Computed values

formula & symmetry & theory & result \\
\hline
tetragonal MnO$_5$Te$_2$ & #133 & r²SCAN+U & c-axis hole effective mass 19 m0 \\
PaOSBr & R3m & r²SCAN+rVV10 & hole effective mass m$_h$* in the (001) plane 1.3 m0; c-axis hole effective mass 2.9 m0 \\
monoclinic C$_7$H$_7$N$_5$ & #14 & r²SCAN+rVV10 & hole effective mass along [010] 5.4 m0; effective mass of holes at 10° to the bc-plane normal 7.7 m0; valence-band hole effective mass at an angle of 10° to c 14 m0 \\
tetragonal O$_6$ScTaZr & #102 & r2SCAN meta-GGA & hole effective mass m$_h$* in the (001) plane 1.9 m0; c-axis hole effective mass 2.3 m0 \\